Computed values

Crystal	Case	Method	Remark	Segregation energy at the most stable site, relative to a substitutional site in bulk Al₃Sc (negative = favorable segregation) [eV]
S_Al at the Σ5 (210)[001] STGB in L1₂ Al₃Sc	one segregated atom for every 1.12 nm² of boundary	r2SCAN	not checked against measurements	-1.39